Computed values

Compound & Symmetry & System & Method & Remark & Result \\
\hline
TiN(111) with θ(O) = 1 at the next N sites and θ(H) = 1/3 on top of the O & - & tricarbonyl(1,3-cyclohexadiene)ruthenium adsorbed, slab cell with a surface area of 0.93 nm² & r2SCAN+rVV10 & - & shortest oxygen–hydrogen distance, from the molecule to the surface 2.27 angstrom; Q_Bader(adsorbate) 0.03 e \\
a-InGaZnO₄ obtained at a quenching rate of 270 K ps⁻¹ & - & O atom (bonded to 2 Ga and 1 Zn; 3.43 Å from the defect) at interstitial H (charge -1; as a hydroxyl; nearest metals Zn at 2.4 Å, Zn at 2.5 Å, In at 2.7 Å, In at 2.8 Å and Ga at 3.2 Å) & LAK on r2SCAN geometries & such values missed their lab check; a learned potential made the glass; metals trap two of the electrons, and in HSE06 such forms are almost never as stable as charge +1 & oxygen-17 quadrupolar coupling C_Q 3.66 MHz \\
single F-for-O substitution in an amorphous oxide with cation composition In:Ga:Zn = 1:3:6 & - & O site with original O–Zn bond lengths of 1.93, 1.98, 2.00 and 2.11 Å, E_F at the CBM, referenced to ½F₂ and ½O₂ & HSE06 (relaxed in HSE06) & a learned potential made the glass; not checked against measurements; one site in one model & energy required to form the defect in charge state +1 -0.58 eV; energy required to form the defect in charge state -1 0.49 eV \\
GaAs(110), with one OH on each top Ga and one H on each top As & - & Mo atom (in ClMoO2; bonded to 2 O and Cl, and to O of the surface) of the adsorbed product of the step O-H* + MoO2Cl2 → O-MoO2Cl* + HCl, coverage 0.74 per nm² & r2SCAN+rVV10 & the surface is metastable, as it has a lower form; the product may have lower forms & internuclear distance of the molybdenum-oxygen bond 1.70 angstrom; internuclear distance of the molybdenum-chlorine bond 2.26 angstrom; Mo–O bond length to the surface 1.80 angstrom; height relative to the topmost heavy atom of the surface before adsorption 1.4 angstrom \\
CNH₂_ads → NH₂_ads + C_ads step on Si-terminated TiSi₂(111) with the C54 structure & - & - & harmonic transition-state theory on r2SCAN+rVV10//rev-vdW-DF2 & the same calculation in rev-vdW-DF2 missed its lab check on barriers; the surface itself rearranges & log10 of the backward rate constant in site⁻¹ s⁻¹ at 300 °C and unit coverages -1.6 \\
gas-phase dissociation InCp⁺ → In⁺ + Cp & - & - & ωB97M-V//ωB97X-D3(BJ) & not checked against measurements & energy change on dissociation at 0 K 1.11 eV \\
β-Si₃N₄(0001) surface terminated with 6.0 NH₂ and 6.0 NH per nm² & - & band of the antisymmetric N-C stretch of CH3 bonded to N (mixed with the skeletal bend at Si bonded to C and three N; 2 modes per cell) at the reacting site after the step N-H* + SiMe2(NMe2)2 → N-SiMe(NMe2)2* + CH4, A_cell = 1.5 nm² & DFT-PBEsol & not checked against measurements; the product may have lower forms; rough, from few k-points & in-plane infrared intensity I_x + I_y per cell 130 km/mol \\
m-HfO₂ & - & Ta–H complex (Ta_Hf–Hᵢ), charge 0, C1 symmetry, local vibrational mode: the 2nd highest of 3 & DFT-r2SCAN & - & KE(defect H)/KE(mode) 0.95; fraction of the mode's kinetic energy on one O atom 2.13 Å from the defect H atom 0.03 \\
gaseous Mo(C4H6)(CO)3 & - & name: (butadiene)tricarbonylmolybdenum & ωB97X-D3(BJ) & - & minimum center–ligand bond length r(Mo–C) 1.924 angstrom; center-to-ligand d_max(Mo–C) 2.275 angstrom; narrowest C–Mo–C angle 87 °; widest angle at molybdenum between two Mo–C bonds 91 °; smallest C-Mo-C4H6 angle 104 degrees; largest C-Mo-C4H6 angle 134 degrees \\
gas-phase reaction HfEt4 + H2O → HfEt3(OH) + C2H6 & - & - & transition-state theory on PBE0-D3(BJ) & not checked against measurements; the reactants first form a complex; the barrier from the reactants' complex may be much higher & base-10 logarithm of the per-molecule reaction rate in s⁻¹ at 200 °C and p(co-reactant) = 100 Pa 3.3; base-10 logarithm of the per-molecule reaction rate in s⁻¹ at 300 °C and p(co-reactant) = 100 Pa 3.0; base-10 logarithm of the per-molecule reaction rate in s⁻¹ at 400 °C and p(co-reactant) = 100 Pa 2.8 \\
HfSiO4 & I41/amd & N on O's site next to interstitial H, charge 0, C1 symmetry & DFT-r2SCAN & - & bond length r(H–N) in the defect centre 1.025 angstrom; H...O separation between the hydrogen of the defect and the closest acceptor it points towards 2.118 angstrom; total spin moment m_spin 0 μ_B \\
Ru(0001) (clean surface) & - & bis(cyclopentadienyl)ruthenium adsorbed on a full inhibitor layer of butanethiol (bound by BuSH → C4H9S* + ½ H2; 5.7 per nm²), less one molecule per cell,, at a gas pressure of 10 Pa, in a 1.57 nm² simulation cell & transition-state theory on optB88-vdW//r2SCAN+rVV10 & not checked against measurements; with estimated vibrations & log10 of the equilibrium site occupancy (fraction of sites) by the intact molecule at 250 °C, neglecting reactions -6.7 \\
ZrHfO₄ & Pc & substitutional La impurity at the Zr site (La_Zr), polar orthorhombic phase, Hf and Zr in alternate (001) planes, charge 0, spin 1/2, about C1 symmetry, nucleus: La with 8 O at 2.30 to 2.94 Å, part of the defect, 2.32 Å from the atom with the most spin & PBEsol on HSE06 geometries & a lower, rearranged state exists & integrated spin magnetization in the atom's Voronoi volume 0.035 electrons \\
CH₃CHNCH₃* on the Si-terminated RhSi(011) surface (MnP structure type, axes b < a < c) & - & - & r2SCAN+rVV10//rev-vdW-DF2 & the same calculation in rev-vdW-DF2 missed its lab check & adsorption energy E_ads (negative = bound) -1.77 eV; formation energy relative to CH₄(g), NH₃(g) and H₂(g) 2.13 eV \\
C11b MoSi₂ (321) twin boundary & - & - & RPBE & not checked against measurements & W_sep 2.77 J/m^2 \\
amorphous In-Ga-Zn-O (In:Ga:Zn = 2:1:3) & - & O atom (bonded to 3 In; to 3 In and 1 Zn without the defect; 2.50 Å from the defect) at interstitial H (charge +1; as a hydroxyl; nearest metals Zn at 2.4 Å, Zn at 2.4 Å, In at 2.7 Å, In at 2.8 Å and In at 2.8 Å) & HSE06 on r2SCAN geometries & such values missed their lab check; a learned potential made the glass & oxygen-17 quadrupolar coupling C_Q 2.89 MHz \\
the gas-phase dissociative ionization e⁻ + SO2(OH) → SO2⁺ + OH + 2 e⁻ & - & - & ωB97M-V//ωB97X-D3(BJ) & not checked against measurements & thermodynamic threshold (T = 0 K) 13.48 eV \\
bare Ir(111) slab & - & N atom (in H3NSi3; bonded to 3 Si, and to Ir of the surface) of reacted trisilylamine (split into H3NSi3 (on Ir) and 6 × H (on Ir)), adsorbate coverage of 0.98 per nm² & r2SCAN ΔSCF on r2SCAN+rVV10 geometries & its lab check passed, but had no case like this; other products may be lower & BE(N 1s) relative to the Fermi edge with single-line experimental calibration 397.47 eV \\
Sb in place of one Si atom 0.4 Å below the Si-terminated NbSi2(10-12) surface & - & - & rev-vdW-DF2 & this method missed its lab check on pure metals & substitution energy of Sb for Si (Sb referenced to gas-phase SbH₃ minus 3/2 H₂, Si to solid Si) -2.17 eV; segregation energy relative to the equivalent site 4.1 Å below the surface (negative if this site is favored) -2.05 eV \\
near-interface Al_Ga plus F in an a-Al₂O₃/a-InGaZnO₄ stack & - & a-InGaZnO₄ side of interface 1, d = 0.4 Å & DFT-r2SCAN & one site in one model; shallow levels aren't counted; includes a wider rearrangement of the stack; a charge that is stable in HSE06 wasn't tried in r2SCAN & stable charge state at the VBM of amorphous InGaZnO₄ 1 e; equilibrium defect charge in the n-type limit, E_F = E_C of amorphous InGaZnO₄ -1 e \\
gaseous SnHMe3 & - & - & PBE0-D3(BJ) & - & electric dipole moment 0.58 D; HOMO energy level -7.83 eV; computed E_gap (HOMO-LUMO) 7.56 eV; E_ZPVE 300.8 kJ mol⁻¹; S°_298 370 J/(mol K); harmonic frequency of the strongest IR band 1889 cm⁻¹ \\
a shorted capacitor of wurtzite Al0.67Sc0.33N (0001) between Al(111) electrodes & - & 8 cation planes thick, ordered alloy with zigzag chains of the rarer cation, fcc Al strained to fit the film, abrupt single-domain model, with 1 N added for each outermost cation at its top interface, polarized away from the top interface & PBEsol on r2SCAN+rVV10 geometries & not checked against measurements; an electrode reconstructed; an electrode reconstructed in the reference capacitor; includes any change in the interface's reconstruction & uncorrected N incorporation energy at the stoichiometric interface, referenced to N₂ at 0 K -2.57 eV per N added \\
germanium–tin neutral-atom pair in isolation & - & lowest-energy state found, with respect to the isolated atoms & scalar-relativistic MP2 & not checked against measurements & energy relative to the separated atoms at R = 0.8 Å 470.8 eV; energy relative to the separated atoms at R = 0.9 Å 286.2 eV; energy relative to the separated atoms at R = 1 Å 174.0 eV; energy relative to the separated atoms at R = 1.1 Å 107.2 eV; energy relative to the separated atoms at R = 1.2 Å 67.11 eV; energy relative to the separated atoms at R = 1.3 Å 42.40 eV \\
isolated neutral F–F diatomic system & - & lowest unrestricted SCF solution located & scalar-relativistic r2SCAN & - & net number of unpaired electrons at 0.3 Å 2; net number of unpaired electrons at 0.35 Å 4; net number of unpaired electrons at 0.4 Å 4; net number of unpaired electrons at 0.45 Å 4; net number of unpaired electrons at 0.5 Å 2; net number of unpaired electrons at 0.6 Å 0.00 \\
adlayer of CuCp on Al-terminated θ-CuAl2(001) & - & lateral cell area: 1.46 nm² & rev-vdW-DF2 & - & work function Φ at 4.8 nm⁻² 4.80 eV; average net Bader charge on each adsorbate at 4.8 nm^-2 -0.86 e; work function Φ at 5.5 nm⁻² 4.91 eV; average net Bader charge on each adsorbate at 5.5 nm^-2 -0.78 e \\
the gas-phase reaction SiH2F2 → SiF2 + H2 & - & - & PBE0-D3(BJ) & not checked against measurements & reaction enthalpy at 298 K 149.5 kJ mol⁻¹; ΔrS at 298 K, 1 bar 125 J/(mol K) \\
the gas-phase reaction In(NMe2)(OiPr)2 → In(NMe2)(OiPr) + OiPr & - & - & ωB97M-V//PBE0-D3(BJ) & not checked against measurements & bond strength as the dissociation enthalpy at T = 298 K 306.0 kJ mol⁻¹; Gibbs free energy of reaction at 298 K and 1 bar 248 kJ mol⁻¹; Gibbs free energy of reaction at 500 K and 1 bar 206 kJ mol⁻¹; Gibbs free energy of reaction at 700 K and 1 bar 163 kJ mol⁻¹ \\
amorphous In-Ga-Zn-O (In:Ga:Zn = 2:3:1) & - & Ga atom (neighbours O at 1.86, 1.91, 1.93 and 2.16 Å; nearest metal Ga at 2.96 Å; 1.78 Å from the defect) with the most spin in its sphere at an O vacancy (charge +1; the missing O was bonded to 1 In, 2 Ga and 1 Zn; nearest metals Ga at 1.8 Å, Ga at 2.3 Å, In at 2.3 Å, Zn at 2.8 Å and Ga at 3.4 Å) & HSE06 on r2SCAN geometries & a learned potential made the glass; this form is never the stable one in HSE06 & integrated s spin density within the atom's PAW sphere 0.085 electrons; p contribution to the atom's net spin in its projector augmented-wave (PAW) sphere 0.094 electrons; local d spin magnetization in the PAW sphere 0.011 electrons \\
GaMe3 adsorbed on Si(100)-(2×1), with one F on each dimer atom & - & coverage 0.85 per nm², intact & rev-vdW-DF2//r2SCAN+rVV10 & not checked against measurements; at best metastable, as a reacted form is lower in r2SCAN+rVV10 & adsorption energy (negative if bound) -0.33 eV \\
wurtzite GaN & P63mc & Al on Ga's site next to interstitial N, charge +1, spin 1, about Cs symmetry, nucleus: Ga with 4 N at 1.90 to 1.96 Å, 1.96 Å from the atom with the most spin, mean of 2 alike & r2SCAN on HSE06 geometries & - & e²qQ/h for ⁶⁹Ga 45.6 MHz; integrated spin magnetization in the atom's Voronoi volume 0.030 electrons \\
corundum (Al₂O₃) & - & substitutional In impurity at the Al site (In_Al), defect charge -2, with off-site relaxation of In, no phonon scattering by electrons or holes, mean over crystal directions & HSE06 (partly with r2SCAN force constants) + T-matrix and Boltzmann transport & the same calculation in r2SCAN missed its lab check on dopants that give free carriers; the defect's scattering is probably a little low; may not be converged in the phonon mesh & phononic thermal conductivity at 300 K with 1 × 10¹⁷ defects per cubic centimeter 37.3 W/m-K; lattice thermal conductivity κ_L (300 K, 1e18 defects/cm³) 36.9 W/m-K; κ_lat(300 K) at a defect concentration of 1×10¹⁹ cm⁻³ 34.4 W/m-K; lattice thermal conductivity at 300 K for a defect concentration of 1 × 10²⁰ cm⁻³ 24.1 W/m-K; phononic thermal conductivity at 300 K with 1 × 10²¹ defects per cubic centimetre 10.6 W/m-K \\
amorphous SiO2 with 4.1 OH per nm² & - & Si atom (in C2H8NSi; bonded to 2 H and N, and to O of the surface) of the adsorbed product of the step O-SiH(NMe2)2* → O-SiH2(NMe2)* + MeN=CH2 (earlier: SiH(NMe2)3 binds at O-H and loses NMe2 as HNMe2), coverage 0.69 per nm² & HSE06 ΔSCF on r2SCAN+rVV10 geometries & not checked against measurements; one small patch, and a learned potential made the glass; the surface is metastable, as it has a lower form; the product may have lower forms & core-level Si 2p3/2 binding-energy shift (relative to Si bonded to H and 3 N in gaseous SiH(NMe2)3) 1.45 eV \\